First-principles data

## Ga7AlAs8 [F-43m], interstitial Pd, an ordered alloy
r2SCAN with HSE06 band edges results
remark: a lower state may be missing; a further charge may be stable
only stable charge state q: 0.00 e

## silicon (100)-(2×1) surface with one NH2 group and one hydrogen atom per dimer and the groups lined up on one side of the row, those unreacted N-H bonds that were held in place (2 per cell) around the step N-H* + SiMe3(NMe2) → N-SiMe3* + HNMe2, 1.2 nm² cell
finite-field PBEsol results
remark: not checked against measurements; each bond is taken as a local mode
pre-reaction IR intensity summed over their stretching modes, with the field perpendicular to the surface: 4 km/mol

## N diffusion along the Σ5(210)[001] STGB in fcc Ag
RPBE results
remark: the same calculation in r2SCAN missed its lab check
energy of substitutional N relative to the lowest-energy N configuration there: 0.20 eV
ΔE(N_i) relative to the most stable N state there: 0.00 eV

## W(110) surface with a 1/2 ML (2×1) oxygen overlayer in threefold sites, surface W atom (bonded to O and 10 W, and to Cl of the adsorbate; 1.1 Å below the adsorbate-free surface's top heavy atom; one of 2 alike) beside the adsorbed product of the step MoO2Cl2 → MoO2Cl* + Cl*, coverage 0.88 per nm²
PBEsol ΔSCF on r2SCAN+rVV10 geometries results
remark: its lab check passed, but had no case like this; the product may have lower forms
W 4f7/2 core-level binding energy relative to EF (calibrated against one experimental peak): 31.58 eV
W 4f7/2 binding energy shift relative to the substrate peak: 0.19 eV

## amorphous Ga-Zn mixed oxide with a molar Ga-to-Zn ratio of 2:1, O atom (neighbours Ga at 1.83 Å (which has 4 O), Ga at 1.86 Å (4 O), Zn at 1.89 Å (4 O)), defect-free, quenched sample 5, 1 eV broadening, energy scale calibrated to ZnO's measured peak
r2SCAN with half a core hole results
remark: such values missed their lab check; a learned potential made the glass
O K-edge absorption onset at a cross section of 0.25 Mb: 533.44 eV
O K-edge XAS centroid (528–548 eV): 539.25 eV
energy position of peak 1 of 2 in the O K-edge X-ray absorption near-edge structure: 537.3 eV
hν at the 2nd of 2 O K-edge absorption maxima: 543.4 eV

## cyclo[C(CH2CH3)(SiCl2)CHCHCHCH]* → EtCp* + SiCl2* on Co/Si-terminated CoSi2(110)
r2SCAN+rVV10//rev-vdW-DF2 results
remark: the same calculation in rev-vdW-DF2 missed its lab check
activation barrier relative to the adsorbed reactant: 0.83 eV

## gaseous Co(CO)(NO)(thf)⁻, doublet, in loosely held pieces, anion of: carbonyl(nitrosyl)(tetrahydrofuran)cobalt
ωB97X-D3(BJ) results
shortest Co–C distance: 1.716 Å
Co-N internuclear distance: 1.791 Å

## (101) face of alpha-cristobalite (SiO2) bearing 4.9 OCH3 groups per square nanometer, C atom (in C2H6In; bonded to 3 H and In; one of 2 alike) of reacted InMe3 (split into C2H6In (on O) and C2H6 (with CH3 from the slab, with no bond to the surface)), coverage 0.61 per nm²
HSE06 ΔSCF on r2SCAN+rVV10 geometries results
remark: not checked against measurements; other products may be lower
C 1s core-level shift relative to C bonded to 3 H and In in gas-phase InMe3: -1.11 eV

## amorphous In-Zn oxide (In:Zn = 1:2), In atom (bonded to 6 O; to 5 O without the defect; 3.63 Å from the defect) at an O vacancy (charge +2; the missing O was bonded to 5 Zn; nearest metals Zn at 2.0 Å, Zn at 2.1 Å, Zn at 2.1 Å, Zn at 2.5 Å and Zn at 2.5 Å)
LAK on r2SCAN geometries results
remark: such values missed their lab check, which had only other elements; a learned potential made the glass; includes a lasting rearrangement of the glass
¹¹⁵In quadrupolar coupling constant C_Q: -103 MHz

## ferroelectric orthorhombic hafnium oxide, Ta–H complex (Ta_Hf–H_i), charge -1, spin 1/2, about C1 symmetry, nucleus: Hf with 7 O at 2.06 to 2.25 Å, 3.67 Å from the atom with the most spin
r2SCAN on HSE06 geometries results
remark: the electron may be partly the host's own
net spin within the atom's Voronoi cell: 0.003 electrons

## reaction SiH3SiH2* → SiH3* + SiH2* on Ni-terminated δ-Ni2Si(100) (axes b < a < c) precovered with 13.4 Si per nm², 1.05 nm² cell
optB88-vdW//rev-vdW-DF2 results
remark: the same calculation in rev-vdW-DF2 missed its lab check on clean surfaces' barriers; the surface itself rearranges; the clean surface was searched harder than the layer; the clean surface's value is doubtful
ΔETS relative to the clean surface (gas-phase reference for both): 2.56 eV

## Zn-segregated Cu(001)/TiN(001) coincidence interface, one solute atom per 0.83 nm², matched at 13:9 surface cells, rotated by 33.7°, TiN strained by 1.5% and 1.5%
GGA-PBEsol results
remark: the same calculation in r2SCAN missed its lab check; an idealized interface, with no sites tried inside the TiN
free-surface minus interface segregation energy per solute atom (Rice-Wang, negative = embrittling), with the solute on the Cu fracture surface: -0.32 eV